SnCaSr₂Te₄ (P2/m) by GGA-PBEsol → V/N 34 Å³ per atom
MgTaNi2 (P4/mmm), (110) surface, 8.7 Å film by r²SCAN → surface energy γ 1.8 J/m2
scheelite-type SrMoO4 (I41/a), H substituting for O, 6.25% H by r2SCAN+D3(BJ)-ATM (remark: doubtful: differences from other cells or methods may come from unequal k-meshes, smearings or other settings) → largest atomic spin magnetic moment 0.448 μB
Ta4CoP (I422), C substituting for P, 1 in 4 by r²SCAN → density of states within about 0.4 eV of the Fermi energy 0.630 states/eV per atom
Mo₅V₂(100) (C2/m), film thickness 9.6 Å by HSE → calculated energy gap 0.0 eV
Ga₆Ti₁₀C (P3̄1m), Ge atom occupying a Ga lattice site (Ge_{Ga}), on 1 of 18 sublattice sites by HSE → density of states within about 0.4 eV of the Fermi energy 0.592 states/eV per atom
HfTa3V4C8 (Pm), neutral C vacancy (site 7 of 8), 32-atom cell by r²SCAN → average nearest-neighbor outward relaxation at the defect site 0.073 angstrom, greatest distance moved by any host atom 0.137 angstrom
Ba2AuS2Cl (C2/m) by r²SCAN (remark: doubtful: the cells may differ in a second way, such as a distortion that only some of them made, so their differences needn't come from the stated change) → CBM effective mass 1.02 m₀
K2PdF6 (P-3m1) by LDA → calculated widest DOS gap near the Fermi level EF 2.032 eV, calculated energy of the lowest unoccupied state relative to the highest occupied state 2.032 eV
ordered Y₄Ge₂.₅Sn₀.₅ (I4̄), Sb atom occupying a Ge lattice site (Sb_{Ge}) (site 1 of 2), on 1 of 10 sublattice sites by r2SCAN+SOC → density of states within about 0.4 eV of the Fermi energy 0.522 states/eV per atom
HgZnCd₄Te₆ (P1) by HSE → E_form -0.5 eV atom⁻¹
L12 TiAl3 (Pm-3m), Co substituting for Ti, 1 in 8 by LDA → density of states within about 0.4 eV of the Fermi energy 0.506 states/eV per atom
SnNiZr₄ (P4/mcc), neutral Ni monovacancy (V_{Ni}), cell size N_atoms = 24 by HISS → density of states within about 0.4 eV of the Fermi energy 0.806 states/eV per atom
Ga₂PdCaSi (C2) by PET-OMat-S (machine-learned potential) → B0 74 GPa
AlIn₂BSb₄(010) (Cm), film thickness 8.6 Å by PET-OMAD-S (machine-learned potential) → surface energy γ 0.4 J/m2
HfZrSiGeO8 (I-4m2) by r²SCAN → E_form -3.2 eV atom⁻¹